Computed values

At the LDA level, Ag1 Pd1 Zn2 (space group No. 225) shows a N(E) within ~0.2 eV of E_F of 0.308 states/eV per atom and a Fermi-surface average of v_F of 11.53 10⁵ m/s.
According to r²SCAN+rVV10, Ca1 Ir2 Sc1 Ta1 (100) (space group No. 119) (6.5 Å film) has a N(E) within ~0.2 eV of E_F of 0.915 states/eV per atom.
At the r²SCAN+rVV10 level, Ge1 Mo1 Zr1 (100) (space group No. 62) (14.0 Å film) shows a N(E) within ~0.2 eV of E_F of 0.546 states/eV per atom.
According to HSE06, Rh3 W2 Zn1 (110) (space group No. 123) (5.9 Å film) has a N(E) within ~0.2 eV of E_F of 0.522 states/eV per atom.
At the HSE06 level, the (110) surface of Sr2Ag (space group C2/m) (12.0 Å film) shows a N(E) within ~0.2 eV of E_F of 0.649 states/eV per atom.
According to r²SCAN, Mg1 Mn1 P1 (100) (space group No. 129) (3.7 Å film) has a N(E) within ~0.2 eV of E_F of 0.163 states/eV per atom, a degree of spin polarisation around E_F of 48.57 % and a largest single-site spin moment (m_max) of 3.988 Bohr magnetons.
At the HSE06 level, N1 Pd1 Ti2 (11-20) (space group No. 166) (7.3 Å film) shows a N(E) within ~0.2 eV of E_F of 0.467 states/eV per atom.
According to SG4, Ga2 Hf1 Ti2 (space group No. 127) has a N(E) within ~0.2 eV of E_F of 1.005 states/eV per atom.
At the LDA level, Ga1 Ni2 P1 (010) (space group No. 14) (8.4 Å film) shows a N(E) within ~0.2 eV of E_F of 0.583 states/eV per atom.
According to MS-PBEl, Mo4 V1 (100) (space group No. 12) (6.3 Å film) has a N(E) within ~0.2 eV of E_F of 0.842 states/eV per atom.
According to HSE06, Hf2 Pd1 Si2 (space group No. 71) has a N(E) within ~0.2 eV of E_F of 0.394 states/eV per atom.
At the vdW-DF-cx level, La1 Mg1 Rh1 Si2 (100) (space group No. 119) (6.2 Å film) shows a N(E) within ~0.2 eV of E_F of 0.601 states/eV per atom.
According to LDA, a free-standing 2D crystal of As1 Hf2 Si1 Te2 (space group No. 115) (1 layer) has a N(E) within ~0.2 eV of E_F of 0.226 states/eV per atom.
According to optB88-vdW, C1 Mo2 (010) (space group No. 58) (5.2 Å film) has a N(E) within ~0.2 eV of E_F of 0.891 states/eV per atom.
According to PBEsol, the (001) surface of Fe6Pt5Ni (space group Immm) (5.6 Å film) has a N(E) within ~0.2 eV of E_F of 0.961 states/eV per atom, a degree of spin polarisation around E_F of -50.46 % and a largest single-site spin moment (m_max) of 3.099 Bohr magnetons.
According to HISS, α-Ti (10-11) (11.0 Å film) has a N(E) within ~0.2 eV of E_F of 0.591 states/eV per atom.